Calculated properties

| compound | case | functional | remark | transition level above valence band of GaAs (0/-1) [eV] | transition level above valence band of GaAs (0/-2) [eV] |
|---|---|---|---|---|---|
| single O vacancy near where Al<sub>2</sub>O<sub>3</sub> meets the Ga-terminated (001) face of GaAs | 0.1 Å into the amorphous Al2O3 from interface 1, the upper cation-terminated (001) face of GaAs against Al2O3 | HISS | one site in one model; one charge is only metastable; the glass itself may hold the carrier; includes a wider rearrangement of the stack; the same calculation in HSE06 missed its lab check | 2.53 | 2.10 |